Task: estimate the DFT-r2SCAN result for W₈VO₂₅ (P2, #3) (remark: the magnetic order is undecided).
Answer: net magnetization 0.04 μB/atom

Task: estimate the DFT-PBEsol result for MoW₂TaN₆ (Cmcm, #63).
Answer: net magnetization 0.00 μB/atom

Q: What does DFT-r2SCAN give for SnTa₂N (P3̄m1, #164)?
A: The net magnetization is 0.00 μB/atom.

Q: What does r2SCAN+rVV10 give for ScBi₃S₆ (P2₁/c, #14)?
A: The net magnetization is 0.00 μB/atom.

Q: What does DFT-r2SCAN give for PbSr₄O₆ (R3̄c, #167)?
A: The net magnetization is 0.00 μB/atom.

Q: What does r2SCAN+rVV10 give for Hg2OCl (P-1)?
A: The net magnetization is 0.00 μB/atom.

Task: estimate the r2SCAN+rVV10 result for In₂BiO₃F₃ (Pnma, #62).
Answer: net magnetization 0.00 μB/atom

Task: estimate the DFT-r2SCAN result for Zr₄NaC₂O₄ (P2/m, #10).
Answer: net magnetization 0.00 μB/atom

Q: What does DFT-r2SCAN give for Ir₄Ba₁₁O₂₄ (I4₁/a, #88) (remark: the magnetic order is undecided)?
A: The net magnetization is 0.00 μB/atom.

Task: estimate the r2SCANh result for HfSc₁₀Bi₁₂SrO₃₆ (P1, #1).
Answer: net magnetization 0.00 μB/atom

Q: What does r2SCAN+rVV10 give for rock-salt SnSe (Fm3̄m, #225)?
A: The net magnetization is 0.00 μB/atom.

Q: What does r2SCAN+rVV10 give for KCu2PSe4 (P213)?
A: The net magnetization is 0.00 μB/atom.

Q: What does r2SCAN+rVV10 give for Ge₉Se₁₆F₄ (P1, #1)?
A: The net magnetization is 0.00 μB/atom.

Q: What does vdW-DF3-opt2 give for rhombohedral Bi2Se3 (R-3m)?
A: The net magnetization is 0.00 μB/atom.

Task: estimate the DFT-r2SCAN result for Mg4AgPb3 (P4/mmm).
Answer: net magnetization 0.00 μB/atom

Task: estimate the r2SCAN+rVV10 result for Cs₂Te₂ (Cmmm, #65).
Answer: net magnetization 0.00 μB/atom

Q: What does DFT-r2SCAN give for Sr4AgScTe2O12 (P-1)?
A: The net magnetization is 0.00 μB/atom.

Task: estimate the DFT-r2SCAN result for Nb₃TiO₆ (R3̄, #148).
Answer: net magnetization 0.00 μB/atom

Q: What does DFT-r2SCAN give for Cu₃Co₂Mo₃ (P2/m, #10)?
A: The net magnetization is 0.00 μB/atom.

Q: What does HSEsol give for SnAl₂Te (I4̄2d, #122)?
A: The net magnetization is 0.00 μB/atom.

Q: What does DFT-r2SCAN give for C15 Co₂Zr (Fd3̄m, #227)?
A: The net magnetization is 0.68 μB/atom.

Q: What does r2SCAN+rVV10 give for Al₅MnAg₈K₂F₂₈ (P4/m, #83) (remark: the magnetic order is undecided)?
A: The net magnetization is 0.09 μB/atom.

Q: What does r2SCAN+rVV10 give for NiAsSe (Pmn2₁, #31)?
A: The net magnetization is 0.00 μB/atom.

Q: What does DFT-r2SCAN give for BaAl4O7 (Pmn21)?
A: The net magnetization is 0.00 μB/atom.

Task: estimate the r2SCAN+rVV10 result for VK₂Te₃O₁₂ (R3̄m, #166) (remark: the magnetic order is undecided).
Answer: net magnetization 0.06 μB/atom

Q: What does DFT-r2SCAN give for WNb₁₁B₁₂ (Imm2, #44)?
A: The net magnetization is 0.00 μB/atom.

Q: What does DFT-r2SCAN give for Hf4Zr2N5 (C2/m)?
A: The net magnetization is 0.00 μB/atom.

Q: What does DFT-r2SCAN give for WTiN₂ (P6̄m2, #187)?
A: The net magnetization is 0.00 μB/atom.

Task: estimate the DFT-r2SCAN result for Tl₇La (Fm3̄m, #225).
Answer: net magnetization 0.00 μB/atom

Q: What does DFT-r2SCAN give for Ta₂HfC₂ (Fddd, #70)?
A: The net magnetization is 0.00 μB/atom.

Q: What does DFT-r2SCAN give for NdRu2Ge2 (I4/mmm) (remark: 4f moments left out)?
A: The net magnetization is 0.00 μB/atom.

Q: What does DFT-r2SCAN give for NiPrSb₂ (P4/nmm, #129) (remark: 4f moments left out)?
A: The net magnetization is 0.00 μB/atom.